Calculated properties

With rev-vdW-DF2//r2SCAN+rVV10, we obtain for the reaction Mo(CO)6 → Mo(CO)5* + CO* at a full inhibitor layer of benzenethiol (bound by PhSH → C6H5S* + ½ H2; 2.8 per nm²) on bare (100) face of TiN (slab cell with a surface area of 1.78 nm²) (remark: not checked against measurements; from a constrained structure, not a true saddle; its electronic state is in doubt; the inhibitors move aside, over an unknown barrier) an activation barrier (from the adsorbed state) of 1.50 eV.